DFT results

Compound	Symmetry	Case	Functional	Al–Te separation averaged over 4 neighbours of the defect's aluminum atom (64-site supercell, single-k-point sampling) [angstrom]
ZnTe	F-43m	substitutional aluminum impurity at the zinc site, T_d configuration in charge state +1	PBEsol at r²SCAN's lattice	2.661